DFT results

Q: What does N12 give for Cs4RhO4 (C2/m) (remark: doubtful: it includes the strain energy of another functional's geometry)?
A: The formation energy is -1.01 eV/atom.